{"formula": "Ca8Te3SeH8", "sg": "C2/m", "xc": "r²SCAN", "calculated lowest direct bandgap [eV]": 1.731}
{"formula": "carbon dioxide (CO2)", "sg": "P42/mnm", "case": "at a pressure of 4 GPa", "xc": "mTASK", "calculated VBM–CBM gap [eV]": 9.01}
{"formula": "RbLiGeF6", "sg": "P312", "xc": "GGA-PBEsol", "bulk elastic modulus [GPa]": 30}
{"formula": "Nb4TiC4", "sg": "I4/m", "xc": "r²SCAN", "DOS near EF (about ±0.2 eV) [states/eV per atom]": 0.449}